DFT results

Task: estimate the r²SCAN result for RaSrNb4N8 [P-31m].
Answer: net magnetic moment μ 0.0 μB per atom

Q: What does the study of doping limits (r2SCAN+rVV10, against HSE06's band edges) give for AgHg₂InS₄ [I-4]?
A: The EF − EV at the p-type doping limit is 0.67 eV, the depth of the n-type pinning level below the bottom of the conduction band is -0.15 eV and the higher of the two doping limits, each measured into the gap from its band edge is 0.67 eV.